{"formula": "CuIn", "sg": "#194", "xc": "WC", "density of states within about 0.2 eV of the Fermi level [states/eV per atom]": 0.438, "mean Fermi velocity [10⁵ m/s]": 10.25}
{"formula": "Nb₂PtCu", "sg": "#139", "xc": "hybrid DFT (HSE06)", "density of states within about 0.2 eV of the Fermi level [states/eV per atom]": 0.493, "mean Fermi velocity [10⁵ m/s]": 6.972}
{"formula": "In4NAs2Sb", "sg": "R3m", "xc": "DFT (PBEsol)", "density of states within about 0.2 eV of the Fermi level [states/eV per atom]": 0.118}
{"formula": "RuSi", "sg": "Pnma", "xc": "AM05", "density of states within about 0.2 eV of the Fermi level [states/eV per atom]": 0.673}
{"formula": "TaWS3Te", "sg": "P3m1", "case": "+3% uniaxial strain along [1-100]", "xc": "TASK", "density of states within about 0.2 eV of the Fermi level [states/eV per atom]": 0.403}
{"formula": "LaPt₂Ge₂", "sg": "#139", "case": "lattice parameters set to LaFe₂Ge₂ values", "xc": "hybrid DFT (HSE06)", "density of states within about 0.2 eV of the Fermi level [states/eV per atom]": 0.496}
{"formula": "TaCu₂Al", "sg": "#225", "xc": "hybrid DFT (HSE06)", "remark": "doubtful", "density of states within about 0.2 eV of the Fermi level [states/eV per atom]": 0.345}
{"formula": "Ga3AlBSb5", "sg": "R3m", "xc": "r2SCAN+SOC", "density of states within about 0.2 eV of the Fermi level [states/eV per atom]": 0.020}
{"formula": "L12 TiCo₃", "case": "+2.4% (110) biaxial strain, out-of-plane dimension fixed", "xc": "BLYP+SOC", "density of states within about 0.2 eV of the Fermi level [states/eV per atom]": 1.180, "largest spin moment on one atom [μB]": 1.102, "largest orbital moment on one atom, in size [μB]": 0.062}
{"formula": "Li5AgCu4", "sg": "Cmmm", "case": "-0.75% uniaxial strain along [100]", "xc": "DFT (r2SCAN)", "density of states within about 0.2 eV of the Fermi level [states/eV per atom]": 0.296, "energy relative to the unstrained cell [meV/atom]": 0.187, "uniaxial stress, positive in tension [GPa]": -0.566}
{"formula": "BaCdGa", "sg": "#194", "case": "lattice parameters set to BaCdSn values", "xc": "r2SCAN+SOC", "density of states within about 0.2 eV of the Fermi level [states/eV per atom]": 1.170}
{"formula": "LaCu3Al2", "sg": "P6/mmm", "xc": "DFT-LDA", "remark": "doubtful", "density of states within about 0.2 eV of the Fermi level [states/eV per atom]": 0.437}
{"formula": "MgWRh₂", "sg": "#123", "case": "+4.5% (100) biaxial strain, out-of-plane dimension fixed", "xc": "r2SCAN+SOC", "density of states within about 0.2 eV of the Fermi level [states/eV per atom]": 0.670, "mean Fermi velocity [10⁵ m/s]": 4.653, "energy relative to the unstrained cell [meV/atom]": 64.82, "mean in-plane stress, positive in tension [GPa]": 13.69}
{"formula": "MgRuGa", "sg": "Pmmm", "case": "+2.4% biaxial strain in the (100) plane, other dimensions held", "xc": "DFT (PBEsol)", "density of states within about 0.2 eV of the Fermi level [states/eV per atom]": 0.675, "mean Fermi velocity [10⁵ m/s]": 4.137, "energy relative to the unstrained cell [meV/atom]": 13.55, "mean in-plane stress, positive in tension [GPa]": 4.606}
{"formula": "MnPb₂", "sg": "#140", "case": "shear strain of +1.5% between the [110] and [001] directions", "xc": "DFT-LDA", "density of states within about 0.2 eV of the Fermi level [states/eV per atom]": 0.691, "largest spin moment on one atom [μB]": 3.588}
{"formula": "TaTiSiC₃", "sg": "#156", "xc": "DFT (PBEsol)", "density of states within about 0.2 eV of the Fermi level [states/eV per atom]": 0.495, "shear modulus (Hill average) [GPa]": 65.42, "Young's modulus (Hill average) [GPa]": 176.6, "elastic constant C11 [GPa]": 334.9, "elastic constant C12 [GPa]": 125.6, "elastic constant C13 [GPa]": 123.0}
{"formula": "RhAl7", "sg": "P4/mmm", "xc": "DFT (PBEsol)", "density of states within about 0.2 eV of the Fermi level [states/eV per atom]": 0.337}
{"formula": "HfMoCu", "sg": "P4/nmm", "xc": "AM05", "density of states within about 0.2 eV of the Fermi level [states/eV per atom]": 0.450}
{"formula": "ZnSc₄Zr", "sg": "#123", "xc": "TPSS", "density of states within about 0.2 eV of the Fermi level [states/eV per atom]": 1.263}
{"formula": "Zr₃Te", "sg": "#223", "case": "lattice parameters set to Ti₃Te values", "xc": "DFT (r2SCAN)", "density of states within about 0.2 eV of the Fermi level [states/eV per atom]": 1.076}
{"formula": "W₂Rh", "sg": "#227", "xc": "PBEsol+SOC", "density of states within about 0.2 eV of the Fermi level [states/eV per atom]": 0.704}
{"formula": "Al3BP3Sb", "sg": "P3m1", "xc": "TM", "density of states within about 0.2 eV of the Fermi level [states/eV per atom]": 0.151}
{"formula": "CaCu2As2", "sg": "P-3m1", "xc": "SCAN", "density of states within about 0.2 eV of the Fermi level [states/eV per atom]": 0.692}
{"formula": "Co₂NiAl₃", "sg": "#12", "case": "-4.5% (001) biaxial strain, out-of-plane dimension fixed", "xc": "DFT (PBEsol)", "density of states within about 0.2 eV of the Fermi level [states/eV per atom]": 0.376, "energy relative to the unstrained cell [meV/atom]": 68.29, "mean in-plane stress, positive in tension [GPa]": -23.06}